Computed values

formula, case, functional, remark, result
protolytic elimination of HI from TaI₅ + HCl to form TaClI₄ in the gas phase, -, transition-state theory with Eckart tunneling on r2SCAN-D4//ωB97X-D3(BJ), the same calculation in ωB97M-V missed its lab check on rates, log₁₀ of the rate coefficient in cm³ molecule⁻¹ s⁻¹ at 100 °C in the high-pressure limit -14.4; log₁₀ of the rate coefficient in cm³ molecule⁻¹ s⁻¹ at 200 °C in the high-pressure limit -14.2; log₁₀ of the rate coefficient in cm³ molecule⁻¹ s⁻¹ at 300 °C in the high-pressure limit -13.9; log₁₀ of the rate coefficient in cm³ molecule⁻¹ s⁻¹ at 400 °C in the high-pressure limit -13.8
protonolysis reaction IrF₆ + (CH₃)₃CNH₂ → Ir((CH₃)₃CNH)F₅ + HF in the gas phase, -, transition-state theory with Eckart tunneling on PW6B95-D3(BJ)//ωB97X-D3(BJ), "the same calculation in ωB97M-V missed its lab check on rates; needs a change of spin, so may be far slower; strong spin-orbit coupling is left out", log₁₀ of the high-pressure limiting rate coefficient in cm³ molecule⁻¹ s⁻¹ for the quartet channel at 100 °C -19.4; log₁₀ of the high-pressure limiting rate coefficient in cm³ molecule⁻¹ s⁻¹ for the quartet channel at 200 °C -18.1; log₁₀ of the high-pressure limiting rate coefficient in cm³ molecule⁻¹ s⁻¹ for the quartet channel at 300 °C -17.2; log₁₀ of the high-pressure limiting rate coefficient in cm³ molecule⁻¹ s⁻¹ for the quartet channel at 400 °C -16.5
gas-phase abstraction Ru(CH3)Cp(CO)2 + H → Ru(CH2)Cp(CO)2 + H2, -, transition-state theory with Eckart tunneling on r2SCAN-D4//ωB97X-D3(BJ), not checked against measurements, log₁₀ of the rate coefficient in cm³ molecule⁻¹ s⁻¹ at 100 °C in the high-pressure limit -10.8; log₁₀ of the rate coefficient in cm³ molecule⁻¹ s⁻¹ at 200 °C in the high-pressure limit -10.7; log₁₀ of the rate coefficient in cm³ molecule⁻¹ s⁻¹ at 300 °C in the high-pressure limit -10.7; log₁₀ of the rate coefficient in cm³ molecule⁻¹ s⁻¹ at 400 °C in the high-pressure limit -10.6
the gas-phase ligand exchange TiCl4 + Si2H6 → TiHCl3 + SiH3SiH2Cl, -, transition-state theory with Eckart tunneling on r2SCAN-D4//ωB97X-D3(BJ), not checked against measurements, log₁₀ of the rate coefficient in cm³ molecule⁻¹ s⁻¹ at 100 °C in the high-pressure limit -30.0; log₁₀ of the rate coefficient in cm³ molecule⁻¹ s⁻¹ at 200 °C in the high-pressure limit -26.5; log₁₀ of the rate coefficient in cm³ molecule⁻¹ s⁻¹ at 300 °C in the high-pressure limit -24.2; log₁₀ of the rate coefficient in cm³ molecule⁻¹ s⁻¹ at 400 °C in the high-pressure limit -22.5
gas-phase oxidative addition WCp2 + CH3OH → WH(CH3O)Cp2, -, transition-state theory with Eckart tunneling on ωB97M-V//ωB97X-D3(BJ), "this method missed its lab check on rates; needs a change of spin, so may be far slower; may be far slower at low pressure; strong spin-orbit coupling is left out", log10 of the singlet-channel high-pressure limiting rate coefficient in cm³ molecule⁻¹ s⁻¹ at 100 °C -19.2; log10 of the singlet-channel high-pressure limiting rate coefficient in cm³ molecule⁻¹ s⁻¹ at 200 °C -18.4; log10 of the singlet-channel high-pressure limiting rate coefficient in cm³ molecule⁻¹ s⁻¹ at 300 °C -17.9; log10 of the singlet-channel high-pressure limiting rate coefficient in cm³ molecule⁻¹ s⁻¹ at 400 °C -17.4
gas-phase oxidative addition of CH₃CH₂I to Ru(CO)₄ to form Ru(C₂H₅)I(CO)₄, -, transition-state theory with Eckart tunneling on PW6B95-D3(BJ)//ωB97X-D3(BJ), the same calculation in ωB97M-V missed its lab check on rates; may be far slower at low pressure; backside and radical paths weren't searched, log₁₀ of the rate coefficient in cm³ molecule⁻¹ s⁻¹ at 100 °C in the high-pressure limit -23.0; log₁₀ of the rate coefficient in cm³ molecule⁻¹ s⁻¹ at 200 °C in the high-pressure limit -21.4; log₁₀ of the rate coefficient in cm³ molecule⁻¹ s⁻¹ at 300 °C in the high-pressure limit -20.3; log₁₀ of the rate coefficient in cm³ molecule⁻¹ s⁻¹ at 400 °C in the high-pressure limit -19.5
gas-phase oxidative addition of HCl to Co(CH₂CHCH₂)(CO)₂ to form CoH(CH₂CHCH₂)Cl(CO)₂, -, transition-state theory with Eckart tunneling on PBE0-D3(BJ)//ωB97X-D3(BJ), the same calculation in ωB97M-V missed its lab check on rates; may be far slower at low pressure, log₁₀ of the rate coefficient in cm³ molecule⁻¹ s⁻¹ at 100 °C in the high-pressure limit -18.6; log₁₀ of the rate coefficient in cm³ molecule⁻¹ s⁻¹ at 200 °C in the high-pressure limit -17.4; log₁₀ of the rate coefficient in cm³ molecule⁻¹ s⁻¹ at 300 °C in the high-pressure limit -16.7; log₁₀ of the rate coefficient in cm³ molecule⁻¹ s⁻¹ at 400 °C in the high-pressure limit -16.1
gas-phase reaction Si(CH3)3(NHSi(CH3)3) + cyclo[NHSiH2NHSiH2] → Si(CH3)3(NHSiH2NHSiH2NHSi(CH3)3), second reactant: a molecular model of a silazane ring of two Si; surface modeled: silicon nitride, transition-state theory with Eckart tunneling on ωB97M-V//ωB97X-D3(BJ), not checked against measurements; a structure keeps a stray imaginary mode, log₁₀ of the rate coefficient in cm³ molecule⁻¹ s⁻¹ at 100 °C in the high-pressure limit -28.6; log₁₀ of the rate coefficient in cm³ molecule⁻¹ s⁻¹ at 200 °C in the high-pressure limit -26.3; log₁₀ of the rate coefficient in cm³ molecule⁻¹ s⁻¹ at 300 °C in the high-pressure limit -24.7; log₁₀ of the rate coefficient in cm³ molecule⁻¹ s⁻¹ at 400 °C in the high-pressure limit -23.6
gas-phase silylation Ir(C2H4)2Cp + SiH4 → Ir(C2H4)2(SiH3) + CpH, -, transition-state theory with Eckart tunneling on PW6B95-D3(BJ)//ωB97X-D3(BJ), not checked against measurements, log₁₀ of the rate coefficient in cm³ molecule⁻¹ s⁻¹ at 100 °C in the high-pressure limit -30.7; log₁₀ of the rate coefficient in cm³ molecule⁻¹ s⁻¹ at 200 °C in the high-pressure limit -27.0; log₁₀ of the rate coefficient in cm³ molecule⁻¹ s⁻¹ at 300 °C in the high-pressure limit -24.5; log₁₀ of the rate coefficient in cm³ molecule⁻¹ s⁻¹ at 400 °C in the high-pressure limit -22.7
reaction of MoO₂Cl₂ with SiHCl₃ to form MoO₂(SiCl₃)Cl and HCl in the gas phase, -, transition-state theory with Eckart tunneling on PW6B95-D3(BJ)//ωB97X-D3(BJ), not checked against measurements, log₁₀ of the rate coefficient in cm³ molecule⁻¹ s⁻¹ at 100 °C in the high-pressure limit -38.4; log₁₀ of the rate coefficient in cm³ molecule⁻¹ s⁻¹ at 200 °C in the high-pressure limit -33.3; log₁₀ of the rate coefficient in cm³ molecule⁻¹ s⁻¹ at 300 °C in the high-pressure limit -30.0; log₁₀ of the rate coefficient in cm³ molecule⁻¹ s⁻¹ at 400 °C in the high-pressure limit -27.7
gas-phase reaction Si(CH3)2(N(CH3)2)2 + Si(CH3)(OSiH3)3 → Si(CH3)3(N(CH3)2) + Si(OSiH3)3(N(CH3)2), second reactant: a molecular model of a methyl; surface modeled: a low-k organosilicate, transition-state theory with Eckart tunneling on PBE0-D3(BJ)//ωB97X-D3(BJ), not checked against measurements, log₁₀ of the rate coefficient in cm³ molecule⁻¹ s⁻¹ at 100 °C in the high-pressure limit -51.7; log₁₀ of the rate coefficient in cm³ molecule⁻¹ s⁻¹ at 200 °C in the high-pressure limit -44.7; log₁₀ of the rate coefficient in cm³ molecule⁻¹ s⁻¹ at 300 °C in the high-pressure limit -40.1; log₁₀ of the rate coefficient in cm³ molecule⁻¹ s⁻¹ at 400 °C in the high-pressure limit -36.8
gas-phase reaction CH3CH2OH + SiH(OSiH3)3 → H2 + Si(OSiH3)3(OCH2CH3), second reactant: a molecular model of a hydride; surface modeled: silica, transition-state theory with Eckart tunneling on PBE0-D3(BJ)//ωB97X-D3(BJ), not checked against measurements, log₁₀ of the rate coefficient in cm³ molecule⁻¹ s⁻¹ at 100 °C in the high-pressure limit -29.8; log₁₀ of the rate coefficient in cm³ molecule⁻¹ s⁻¹ at 200 °C in the high-pressure limit -26.8; log₁₀ of the rate coefficient in cm³ molecule⁻¹ s⁻¹ at 300 °C in the high-pressure limit -24.8; log₁₀ of the rate coefficient in cm³ molecule⁻¹ s⁻¹ at 400 °C in the high-pressure limit -23.4